Computed values

With DD-PBE0 on HSE06 geometries, we obtain for cadmium incorporated on the germanium sublattice in argutite (GeO2) (charge 0, spin 1, about D2h symmetry) a net unpaired spin on all cadmium atoms combined of 0.32 electrons, a net unpaired spin on all germanium atoms combined of -0.03 electrons and a net unpaired spin on all oxygen atoms combined of 1.70 electrons.